AgSc5Te8 (F-43m) | r²SCAN+rVV10 shifted to the HSE06 gap | direct optical absorption coefficient α at λ = 589 nm 1.4 per μm | η_max of an ideal 0.5 μm thick solar cell (direct transitions only) 19.3 %
ZnRu(NH3)4(NO)(OH)Cl4 (Cmc2_1) | r²SCAN + spin-orbit coupling | SOC-corrected r2SCAN band gap 3.02 eV
HfZr2Ni4Bi2Sb2 (I-42m) | DFT-r2SCAN | me* 0.44 m_e
V6Ni16Si7 (Fm-3m) | DFT-r2SCAN (remark: metallic, and in good metals electrons carry most of the heat) | B/G ratio 1.89 | vl 6.91 km/s | transverse wave speed cT 3.84 km/s | Debye sound velocity vD 4.28 km/s | Debye temperature 565 K | κ_min 1.6 W m-1 K-1
TaNiRuPt (Pmmm) | DFT-r2SCAN | spontaneous magnetization 0.14 T | electron spin polarisation at εF -40 %
Mg2FePt9 (P4/mmm) | DFT-r2SCAN | first-neighbor distance r(Fe–Pt) 2.73 Å | Pt–Pt nearest-neighbor distance 2.73 Å | first-neighbor distance r(Mg–Pt) 2.77 Å
lanthanum selenate (C2/c) | DFT-r2SCAN | me*[001] 1.3 m_e | electron m* (∥ b) 1.3 m_e | effective mass of electrons normal to the (100) plane 3.9 m_e
C10H22Br2N4O2 (P-1) | r²SCAN+rVV10 | first-neighbor distance r(H–N) 1.02 Å | first-neighbor distance r(C–H) 1.09 Å | first-neighbor distance r(C–O) 1.24 Å | first-neighbor distance r(H–Br) 2.19 Å
MgCoSi (P4/nmm) | DFT-r2SCAN | shear modulus G 66.1 GPa | Young's modulus (Y) 166 GPa | Poisson's ratio σ 0.25 | D_calc 4.26 g/cm³ | bulk modulus of elasticity 112 GPa | elastic anisotropy index Aᵁ 0.36
LaPdP (I4_1md) | DFT-r2SCAN | plasma energy 1.59 eV | vF,rms 2.27 ×10⁵ m/s | ρ0 × λ 51.4 ×10⁻¹⁶ Ω m² | lowest plasma frequency ωp 1.16 eV | maximum plasma frequency 1.76 eV | ρλ product along the best axis 40.2 ×10⁻¹⁶ Ω m²
C2H6O6Sr (P212121) | r²SCAN+rVV10 | Sr-site Vzz 3.06 ×10²¹ V/m² | Sr-site field-gradient asymmetry parameter 0.98 | Sr quadrupolar coupling constant CQ (absolute value) 22.5 MHz | highest nuclear quadrupole resonance frequency of strontium 3.44 MHz
Ni5GeP2 (Immm) | DFT-r2SCAN | number of 3d electrons per nickel atom in filled states 8.8 | occupied Ni 3d band center relative to the Fermi level -2.39 eV | number of 4s electrons per germanium atom in filled states 1.6 | occupied Ge 4s band center relative to the Fermi level -9.38 eV | number of 4p electrons per germanium atom in filled states 3.0 | occupied Ge 4p band center relative to the Fermi level -4.26 eV
Ti4ZnGaN2 (P-6m2) | DFT-r2SCAN | resistivity–mean free path product along the worst axis 28.0 ×10⁻¹⁶ Ω m²
Sr4AuN2 (Cmcm) | r²SCAN+rVV10 | formation energy from the elements -0.67 eV/atom
C15 ScCo2 | r²SCAN + spin-orbit coupling | magnetic polarization J (spin only) 0.62 T
YAu6Ga2 (C2/m) | DFT-r2SCAN | Y-site Vzz -4.84 ×10²¹ V/m² | Y-site field-gradient asymmetry parameter 0.74 | Ga-site Vzz 3.99 ×10²¹ V/m² | Ga-site field-gradient asymmetry parameter 0.31 | Ga quadrupolar coupling constant CQ (absolute value) 16.5 MHz | highest nuclear quadrupole resonance frequency of gallium 8.39 MHz
FrNiGaF6 (Imma) | r²SCAN+U | Ga-site Vzz 4.57 ×10²¹ V/m² | Ga-site field-gradient asymmetry parameter 0.01 | Ga quadrupolar coupling constant CQ (absolute value) 18.9 MHz | highest nuclear quadrupole resonance frequency of gallium 9.45 MHz
Nb5Al3B (P6_3/mcm) | DFT-r2SCAN | imaginary part of the dielectric constant due to interband transitions at 3 eV 14 | imaginary part of the dielectric constant due to interband transitions at 5 eV 9.8
MnCoRhAl (F-43m) | DFT-r2SCAN (remark: metallic, and in good metals electrons carry most of the heat) | B/G ratio 1.75 | vl 6.13 km/s | transverse wave speed cT 3.49 km/s | Debye sound velocity vD 3.88 km/s | Debye temperature 492 K | κ_min 1.3 W m-1 K-1
Ca2Cu5Zn4 (Fmmm) | DFT-r2SCAN | R(450 nm) 60 % | R(550 nm) 71 % | R(633 nm) 74 % | R(650 nm) 74 %
GdPtSn (Pnma) | DFT-r2SCAN | V/N 22.2 A^3/atom
Rb2PaF7 (C2/c) | DFT-HSE06 | computed Eg (direct) 6.40 eV | bandgap calculated with spin–orbit coupling (SOC) 6.02 eV | computed SOC-corrected minimum direct gap 6.02 eV
BaSrPdAu (Amm2) | DFT-r2SCAN | optical absorption per unit volume of a small spherical particle in water between 400 and 700 nm 25 μm²/μm³ | optical absorption per unit volume of a small spherical particle in water between 700 and 1350 nm 8.1 μm²/μm³
CuAuGa (P4_2/mmc) | DFT-r2SCAN | Cu 3d partial density of states at the Fermi level per eV per Cu atom 0.10 | Au 5d partial density of states at the Fermi level per eV per Au atom 0.079 | Ga 4s partial density of states at the Fermi level per eV per Ga atom 0.088 | Ga 4p partial density of states at the Fermi level per eV per Ga atom 0.40
RbAgPb2Br6 (R3) | r²SCAN+rVV10 | computed Eg (direct) 3.06 eV | bandgap calculated with spin–orbit coupling (SOC) 1.98 eV
Ni3V2S8 (Pbam) | DFT-r2SCAN | V/N 17.4 A^3/atom
WNi2Rh (I-4m2) | DFT-r2SCAN | V/N 12.5 A^3/atom
MgMnP2O7 (C2) | DFT-HSE06 | computed band-gap energy 5.71 eV
CrNiIr2 (I4/mmm) | DFT-r2SCAN | average QTAIM charge of Cr 1.07 e | average QTAIM charge of Ni 0.17 e | average QTAIM charge of Ir -0.62 e
Hg2MnF8 (C2/m) | r²SCAN+U | magnetization M 0.27 Bohr magnetons per atom
Sc4Ir7Si6 (Im-3m) | DFT-r2SCAN | bandgap calculated with spin–orbit coupling (SOC) 0.00 eV
FrLi3Te2 (C2/m) | r²SCAN+rVV10 | me* 0.56 m_e